Simulation summary

1. Mg4ScSe5 (space group I4/mmm, No. 139), (001)-oriented surface, 13.7 Å film: DFT-HSE06 theoretical band gap 0.00 eV
2. CoPt2Pd (space group R-3m, No. 166), (11-20)-oriented surface, 4.1 Å film: WC theoretical band gap 0.00 eV
3. BaPtZnIn (space group R3m, No. 160), (11-20)-oriented surface, 9.0 Å film: vdW-DF-cx theoretical band gap 0.00 eV
4. HfZrCN (space group I-4m2), (100) surface, 4.6 Å film: DFT-PBEsol theoretical band gap 0.00 eV
5. EuZn2Sn2 (space group P4/nmm, No. 129), (100)-oriented surface, 9.1 Å film: DFT-HSE06 theoretical band gap 0.00 eV
6. FeIr3Zn2 (space group Cmmm), (010) surface, 12.7 Å film: DFT-HSE06 theoretical band gap 0.00 eV
7. CsRbInBiI6 (space group F-43m, No. 216): GW (G0W0 from r2SCAN) theoretical band gap 1.15 eV
8. TiMn2Sb (space group Fm-3m, No. 225): DFT-PBEsol theoretical band gap 0.00 eV
9. Zr2Ag3 (space group P4/nmm, No. 129), (100)-oriented surface, 7.0 Å film: DFT-PBEsol theoretical band gap 0.00 eV
10. Sc6ZnTe2 (space group P-62m): HISS theoretical band gap 0.00 eV
11. GeRhTe3 (space group R-3, No. 148), isolated sheet, 3 layers: DFT-r2SCAN theoretical band gap 0.60 eV
12. FeAuZn (space group P4/nmm, No. 129), (110)-oriented surface, 8.3 Å film: HSE12s theoretical band gap 0.00 eV
13. PtAu3 (space group Pmmm, No. 47), (110)-oriented surface, 7.0 Å film: DFT-HSE06 theoretical band gap 0.00 eV
14. dizirconium silicide (space group I4/mmm, No. 139), (001)-oriented surface, 7.6 Å film: DFT-HSE06 theoretical band gap 0.00 eV; vs experiment: bulk Zr2Si (tetragonal, I4/mcm): band gap = 0 eV (metallic, no gap)
15. AuCu2 (space group I4/mmm, No. 139): DFT-HSE06 theoretical band gap 0.00 eV
16. ordered Ta0.5Nb0.5C (space group I41/amd, No. 141), (001)-oriented surface, 4.4 Å film: r2SCAN+SOC theoretical band gap 0.00 eV